Calculated properties

| crystal | symmetry | case | method | remark | formation energy [eV per atom] | observed |
|---|---|---|---|---|---|---|
| Li2PbGeS4 | C2/m | - | PBEsol | doubtful: it includes the strain energy of another functional's geometry | -0.68 | - |
| zirconium titanium nickel silicide (ZrTi2NiSi4) | Pmm2 | - | PET-OMat-S (machine-learned potential) | - | -0.46 | - |
| lithium aluminum cobalt selenide (LiAlCo4Se8) | F-43m | - | PET-OMat-S (machine-learned potential) | - | -0.47 | - |
| PdTaNbSe6 | Cm | - | r²SCAN+rVV10 | - | -0.80 | - |
| GaIn3As2Sb2 | P3m1 | - | SevenNet-0 (machine-learned potential) | - | -0.16 | - |
| HfSn intermetallic | R-3m | - | PBEsol | - | -0.24 | - |
| hafnium zirconium tin oxide (Hf2Zr2SnO10) | R-3m | - | r2SCAN | doubtful: it includes the strain energy of another functional's geometry | -3.28 | - |
| ordered In0.75Ga0.25P | R3m | - | WC | doubtful: it includes the strain energy of another functional's geometry | -0.22 | - |
| WMoSe4 | P-3m1 | - | PET-MAD-S 1.6 (machine-learned potential) | doubtful: it includes the strain energy of another functional's geometry | -0.66 | - |
| neodymium thallium vanadium oxide (NdTlV2O8) | P4/nnc | - | PBE+U | - | -2.40 | - |
| magnesium palladium arsenide (Mg3Pd3As4) | P-43m | - | revTPSS | doubtful: it includes the strain energy of another functional's geometry | -0.25 | - |
| Cd3S2Te | I-4m2 | - | r²SCAN+D3(BJ) | - | -0.71 | - |
| nickel zinc aluminum carbide (Ni6ZnAlC2) | P4/mmm | - | revTPSS | doubtful: it includes the strain energy of another functional's geometry | -0.13 | - |
| rubidium lutetium silver iodide (Rb2LuAgI6) | Fm-3m | - | PET-OMAD-S+D3(BJ) (machine-learned potential) | - | -1.35 | - |
| Ba2YTaO6 | Fm-3m | - | LAK | - | -3.55 | - |
| TaRuIrCo | Pmmm | - | r2SCAN | doubtful: it includes the strain energy of another functional's geometry | -0.36 | - |
| zinc sulfide (ZnS) | P63mc | P63mc starting geometry (form 1) | PET-OMat-S (machine-learned potential) | - | -0.82 | ZnS (phase not stated): formation enthalpy = -205.98 kJ/mol, or -1.0674 eV/atom (298.15 K) |
| Hf3TiS4Se4 | P3m1 | - | PET-MAD-S 1.6+D3(BJ) (machine-learned potential) | - | -1.64 | - |
| Al2Ga2N3As | Cm | - | PET-OMAD-S (machine-learned potential) | - | -0.56 | - |
| GeSiO4 | P-6m2 | - | LDA | - | -2.41 | - |
| Ag3BrI2 | P-3m1 | - | PBE | - | -0.31 | - |
| Cs2SiBrI5 | I4mm | - | r2SCAN | - | -1.18 | - |
| magnesium tin nitride (MgSnN2) | R3m | - | MACE-MPA-0 (machine-learned potential) | - | -0.30 | - |
| Nb3Pt3SnGeSi2 | Pm | - | PBEsol | - | -0.45 | - |